Calculated properties

| Compound | Symmetry | System | Method | Remark | Result |
|---|---|---|---|---|---|
| Si + Mo system (two neutral atoms in free space) | - | lowest state identified, atoms colliding head-on, vs. initial relative kinetic energy | scalar-relativistic Hartree-Fock | not checked against measurements | distance of closest approach (at 1 eV) 2.025 Å; distance of closest approach (at 3 eV) 1.837 Å; distance of closest approach (at 10 eV) 1.564 Å; distance of closest approach (at 30 eV) 1.303 Å; distance of closest approach (at 100 eV) 1.023 Å; distance of closest approach (at 300 eV) 0.765 Å |
| α-cristobalite SiO2(101) surface with 4.9 single silanol groups per nm² | - | band of the bend of OH bonded to Si (the highest in wavenumber of 3 such; one mode per cell) at the reacting site after the step O-H* + Hf(OMe)4 → O-Hf(OMe)3* + MeOH, cell area 1.6 nm² | DFT-PBEsol | such values missed their lab check in r2SCAN+rVV10; the product may have lower forms | harmonic wavenumber 1086 cm-1 |
| clean Cu(111) | - | reaction C3H7Cl2Si* → C3H7* + Cl2Si* at a full inhibitor layer of trichloro(propyl)silane (bound by Si(nPr)Cl3 → SiC3H7Cl2* + Cl*; 2.0 per nm²), 1.48 nm² supercell | transition-state theory on optB88-vdW//r²SCAN+rVV10 | r2SCAN+rVV10 missed its lab check on layers' densities and losses; an unconfirmed saddle; the product can fall back, so it assumes a further step that takes 1 s; the products may lie far above their lowest places; with estimated vibrations | log10 of the net rate per site in s⁻¹, ignoring competing reactions (150 °C) -18.1; log10 of the net rate per site in s⁻¹, ignoring competing reactions (250 °C) -14.6; log10 of the net rate per site in s⁻¹, ignoring competing reactions (350 °C) -12.3; log10 of the net rate per site in s⁻¹, ignoring competing reactions (450 °C) -10.6 |
| low-density a-InGaZnO4 (ρ = 5.24 g/cm³) | - | O atom (bonded to 2 In and 1 Zn; 2.88 Å from the defect) at interstitial H (charge -1; as a hydroxyl; nearest metals Zn at 2.7 Å, In at 2.7 Å, Ga at 3.0 Å, Ga at 3.1 Å and In at 3.2 Å) | DFT-r2SCAN | such values missed their lab check; a learned potential made the glass; metals trap two of the electrons, and in HSE06 such forms are almost never as stable as charge +1; includes a lasting rearrangement of the glass | quadrupole coupling C_Q of ¹⁷O 5.60 MHz; field-gradient asymmetry η 0.60 |
| bare monoclinic HfO2(-111) | - | surface Hf atom (bonded to 6 O, and to Cl of the adsorbate; 0.9 Å below the adsorbate-free surface's top heavy atom) beside the adsorbed product of the step SiMe3Cl → SiMe3* + Cl*, coverage 0.76 per nm² | HSE06 ΔSCF on r²SCAN+rVV10 geometries | its lab check passed, but had no case like this; the product may have lower forms; less sure for a transition metal in a compound | core-level Hf 4f7/2 binding-energy shift (relative to the substrate's own line) 0.19 eV |
| gas-phase reaction Al(N(CH3)2)2(acac) → Al(N(CH3)2)2 + acac | - | acac: acetylacetonate | optB88-vdW//PBE0-D3(BJ) | not checked against measurements | reaction enthalpy at 298 K 539.6 kJ/mol |
| TiAl | P4/mmm, tetragonal | bound B–vacancy pair, with the vacancy on the Al site,, B neighbouring 8 Ti and 4 Al, vacancy creation included, B from B2H6 precursor giving off H2, Al removed to its elemental phase | DFT-r2SCAN | not checked against measurements; run without spin, though r2SCAN would give the crystal moments | solution energy (without zero-point energy) 1.91 eV; solution energy (with zero-point energy) 1.50 eV |
| indium zinc oxide (amorphous, 5 In per 1 Zn) | - | H atom (neighbours Zn at 1.70 Å (which has 4 O), In at 2.41 Å (4 O); nearest O at 2.34 and 2.62 Å) at an O vacancy holding two H (charge +1; as two H on metals; the missing O was bonded to 3 In; nearest metals In at 2.1 Å, In at 2.1 Å, In at 2.2 Å, Zn at 3.3 Å and Zn at 3.4 Å) | LAK on r²SCAN geometries | a learned potential made the glass; the structure isn't a minimum in HSE06; this form is never the stable one in HSE06 | isotropic ¹H hyperfine coupling 661 MHz; principal ¹H hyperfine value (smallest in size) 659 MHz; principal ¹H hyperfine value (middle in size) 659 MHz; principal ¹H hyperfine value (largest in size) 664 MHz |